First-principles data

Q: What does RPBE give for monoclinic Pd4B (010) (C2/c, no. 15)?
A: The surface energy γ is 1.15 J/m^2.

Task: estimate the r²SCAN result for orthorhombic HfCuLiSe3 (100) (Pnma, no. 62).
Answer: surface energy γ 0.14 J/m^2

Task: estimate the r²SCAN result for the (114) surface of ScPd7Si2 (I4/mmm).
Answer: surface energy γ 1.64 J/m^2

Task: estimate the LDA result for orthorhombic PtSi (101) (Pnma, no. 62).
Answer: surface energy γ 1.68 J/m^2

Q: What does r²SCAN give for the (10-11) surface of Ba3InRu2O9 (P63/mmc) (remark: may be polar)?
A: The surface energy γ is 0.98 J/m^2.

Q: What does r²SCAN give for tetragonal Ga2RhNiLa (104) (P4/nmm, no. 129) (nonmagnetic calculation)?
A: The surface energy γ is 1.41 J/m^2.

Q: What does r²SCAN give for monoclinic MgCu2SiTeSe3 (001) (Cm, no. 8)?
A: The surface energy γ is 0.31 J/m^2.

Q: What does r2SCAN+rVV10 give for the (100) surface of NaLiBi (Pmmn)?
A: The surface energy γ is 0.43 J/m^2.

Q: What does r²SCAN give for tetragonal NiMgO2 (110) (P4/mmm, no. 123)?
A: The surface energy γ is 1.12 J/m^2.

Q: What does r²SCAN give for the (101) surface of CdSiP2 (I-42d) (remark: perhaps lowered by a distortion)?
A: The surface energy γ is 0.98 J/m^2.

Task: estimate the r²SCAN result for the (0001) surface of SrPbLa8Si6O26 (P3).
Answer: surface energy γ 0.97 J/m^2

Task: estimate the r²SCAN result for CsCl-type OsHf (211).
Answer: surface energy γ 3.08 J/m^2

Task: estimate the r²SCAN result for Rh2ZnO4 spinel (111).
Answer: surface energy γ 1.75 J/m^2

Q: What does r²SCAN give for the (021) surface of La3AuO (Pnma)?
A: The surface energy γ is 0.90 J/m^2.

Q: What does r2SCAN+rVV10 give for orthorhombic GaNaK2P2 (010) (Ibam, no. 72)?
A: The surface energy γ is 0.27 J/m^2.

Task: estimate the r²SCAN result for orthorhombic Ni2Sc6Ge (011) (Immm, no. 71) (nonmagnetic calculation).
Answer: surface energy γ 1.43 J/m^2